{"compound": "Ni at the Σ3 symmetric tilt GB (coherent twin, plane (112), axis [1-10]) in bcc Mo", "system": "replacing Mo, 2.74 solute atoms per nm²", "method": "PBEsol + Landauer transport", "remark": "the same calculation in r2SCAN missed its lab check on pure metals' clean boundaries; may not be converged", "solute-induced increase in specific grain boundary resistance [fΩ m²]": 0.098, "AR [fΩ m²]": 0.746, "average reflection probability R [%]": 48.0, "area-normalized Landauer conductance [×10¹⁵ S/m²]": 0.6436}
{"compound": "gaseous SnH2Cl", "system": "name: chlorodihydridotin", "method": "ωB97X-D3(BJ)", "harmonic frequency 1 of 6 (lowest to highest) [1/cm]": 378, "harmonic frequency 2 of 6 (lowest to highest) [1/cm]": 495, "harmonic frequency 3 of 6 (lowest to highest) [1/cm]": 576, "harmonic frequency 4 of 6 (lowest to highest) [1/cm]": 701, "harmonic frequency 5 of 6 (lowest to highest) [1/cm]": 1888, "harmonic frequency 6 of 6 (lowest to highest) [1/cm]": 1924}
{"compound": "N occupying the oxygen site in amorphous 2:1:1 In-Ga-Zn oxide", "system": "threefold O site in the pristine host, with Ga at 1.87 Å and In at 2.10 and 2.25 Å", "method": "DFT (r2SCAN)", "remark": "a learned potential made the glass; not checked against measurements, and a related check on crystals missed; one site in one model", "reaction energy for filling the oxygen vacancy with ½N2 (charge state 0 → -1, Fermi level at the CBM, negative if favorable) [eV]": 0.36, "reaction energy for filling the oxygen vacancy with ½N2 (charge state +2 → -1, Fermi level at the CBM, negative if favorable) [eV]": 0.95}
{"compound": "α-cristobalite SiO2(101) with 4.9 single Si-OH groups per nm²", "system": "reaction O-Mg(C5H5)* + H2O + H2O → O-Mg(OH)* + CpH + H2O (co-reactant's ligand exchange; following O-H* + MgCp2 → O-Mg(C5H5)* + CpH; the grafted Mg is bonded to one O and one OH of the surface), surface supercell of 1.63 nm²", "method": "HSE06-D3(BJ)//r²SCAN+rVV10", "remark": "r2SCAN+rVV10 missed its lab check on barriers", "Ea from the adsorbed state [eV]": 1.24, "apparent barrier referenced to separated reactants [eV]": -0.66, "reverse barrier height with respect to the products in their adsorbed state [eV]": 0.94, "overall energy barrier including desorption (largest rise from any state to a later one) [eV]": 1.87}